{"compound": "PdNiGeSi", "space_group": "P21/m", "method": "DFT-PBEsol", "lattice constant a [Å]": 5.406, "lattice constant b [Å]": 3.427, "lattice constant c [Å]": 5.997}
{"compound": "BP (boron phosphide)", "space_group": "I-4m2", "system": "Si_{B} defect, +1.5% biaxial strain in the (001) plane, 1/16 doping", "method": "DFT-PBE", "lattice constant a [Å]": 3.264, "lattice constant c [Å]": 4.578, "mean distance from the doped site to its 4 nearest neighbours [Å]": 2.196, "change in volume per atom [%]": 1.308}
{"compound": "dolomite (CaMgC2O6)", "system": "B_{C} defect, 1-in-8 replacement", "method": "DFT-r2SCAN", "lattice constant a [Å]": 4.821, "lattice constant c [Å]": 15.97, "mean distance from the doped site to its 3 nearest neighbours [Å]": 1.357, "change in volume per atom [%]": 0.615}
{"compound": "S3 Se5 W4", "space_group": "Pm", "method": "PBE+D3(BJ)", "lattice constant a [Å]": 5.596, "lattice constant b [Å]": 3.232, "lattice constant c [Å]": 12.55}